First-principles data

With r2SCAN, we obtain for V2H in C2/m a ΔHf of -0.2 eV atom⁻¹.
Calculations on TiV3O9 in C2/m with r²SCAN+U yield a ΔHf of -2.5 eV atom⁻¹.
Calculations on TiCr2Ni9 in I4/mmm with r2SCAN yield a ΔHf of -0.1 eV atom⁻¹.
Calculations on Mg2P2Se6 in R-3 with r²SCAN+rVV10 yield a ΔHf of -0.7 eV atom⁻¹.
Calculations on Pr2CuFeO6 in P21/c, no. 14 with r²SCAN+U yield a ΔHf of -2.5 eV atom⁻¹.
With r2SCAN, we obtain for Cd2V2O7 in C2/m a ΔHf of -2.2 eV atom⁻¹.
Calculations on ordered Cs0.5Li0.5Br in P4/nmm, no. 129 with r²SCAN+rVV10 yield a ΔHf of -1.9 eV atom⁻¹.
Calculations on FeCo3Ge in R-3m, no. 166 with r2SCAN yield a ΔHf of -0.1 eV atom⁻¹.
With r2SCAN, we obtain for double perovskite Sr2GdRuO6 a ΔHf of -2.7 eV atom⁻¹.
Calculations on CsDy2Cu3S5 in Cmcm with r²SCAN+rVV10 yield a ΔHf of -1.5 eV atom⁻¹.
Calculations on DyNiSn in Pnma, no. 62 with r2SCAN yield a ΔHf of -0.7 eV atom⁻¹.
With r2SCAN, we obtain for LuNi5 in P6/mmm, no. 191 a ΔHf of -0.3 eV atom⁻¹.
With r2SCAN, we obtain for Nb4Fe4Si7 in I4/mmm, no. 139 a ΔHf of -0.5 eV atom⁻¹.
With r2SCAN, we obtain for RbBaSiO3(OH) in P21, no. 4 a ΔHf of -2.6 eV atom⁻¹.
With r2SCAN, we obtain for YFeO3 in R-3c, no. 167 a ΔHf of -2.7 eV atom⁻¹.
With r2SCAN, we obtain for Fe2MnGa in Immm a ΔHf of -0.1 eV atom⁻¹.
With r²SCAN+rVV10, we obtain for CuVP2S6 in P1 a ΔHf of -0.5 eV atom⁻¹.
Calculations on Ruddlesden-Popper Sr3Mn2O7 with r2SCAN yield a ΔHf of -2.7 eV atom⁻¹.
With r²SCAN+rVV10, we obtain for Bi2ClF5 in P21/m, no. 11 a ΔHf of -2.4 eV atom⁻¹.
Calculations on Sr3In(BO3)3 in R-3, no. 148 with r2SCAN yield a ΔHf of -2.9 eV atom⁻¹.
With HSE06, we obtain for Hf7SiO16 in P1, no. 1 a ΔHf of -3.5 eV atom⁻¹.
In the lab, GdOCl (P4/nmm) shows a formation enthalpy of -983.7 kJ/mol, or -3.398 eV/atom (tetragonal, 298 K). Calculations on PbFCl-type GdOCl with r²SCAN+rVV10 yield a ΔHf of -3.5 eV atom⁻¹.
Calculations on Ta2Mo3 in I4/mmm, no. 139 with r2SCAN yield a ΔHf of -0.2 eV atom⁻¹.
With r2SCAN, we obtain for Zn2HfO4 in P4322, no. 95 a ΔHf of -2.5 eV atom⁻¹.
With r2SCAN, we obtain for Ta2VRu in Fm-3m, no. 225 a ΔHf of -0.3 eV atom⁻¹.
Calculations on MnTaO4 in P-1, no. 2 with r²SCAN+U yield a ΔHf of -2.7 eV atom⁻¹.
With r2SCAN, we obtain for MnFeGa in P63/mmc a ΔHf of -0.1 eV atom⁻¹.
With r2SCAN, we obtain for Mg3IrO6 in R-3, no. 148 a ΔHf of -2.1 eV atom⁻¹.
Calculations on Mg2HgZnS4 in I-42m with r2SCAN yield a ΔHf of -1.1 eV atom⁻¹.
With r2SCAN, we obtain for Hf4TiN4 in I4/m, no. 87 a ΔHf of -1.7 eV atom⁻¹.
Calculations on ZnNi4O5 in C2/m with r2SCAN yield a ΔHf of -1.2 eV atom⁻¹.
With r2SCAN, we obtain for MnGaB in Cmmm, no. 65 a ΔHf of -0.2 eV atom⁻¹.